First-principles data

[r2SCAN+DMFT at 600 K with a fixed double counting] FeIr8 [I4/mmm] (remark: with mostly assumed scattering): κel (DMFT, PM phase, T = 600 K) = 140.5 W m-1 K-1
[r2SCAN+DMFT at 600 K with a fixed double counting] GdYCo4B4 [P4/mmm] (remark: with mostly assumed scattering): κel (DMFT, PM phase, T = 600 K) = 33.4 W m-1 K-1
[r2SCAN+DMFT at 600 K with a fixed double counting] Fe3AlC [R-3m] (remark: with mostly assumed scattering): κel (DMFT, PM phase, T = 600 K) = 12.7 W m-1 K-1
[r2SCAN+DMFT at 600 K] RuSb2O6 [P4_2/mnm] (remark: with mostly assumed scattering): κel (DMFT, PM phase, T = 600 K) = 2.1 W m-1 K-1, thermoelectric power factor S²σ of the paramagnetic phase at 600 K from DMFT = 15.2 μW/(cm K²)